DFT results

formula  symmetry  theory  volume [Å³/atom]
ZnS2  No. 205  r2SCAN  17.6